According to r2SCAN+rVV10, Ge3Cl8 (P2_1/c) has a mean distance from Ge to its 3 nearest neighbours of 2.363 Å. At the r2SCAN+rVV10 level, Ca3Sn5GeP6 (Cm) shows a mean distance from Ge to its 3 nearest neighbours of 2.519 Å and a mean distance from Sn to its 3 nearest neighbours of 2.685 Å.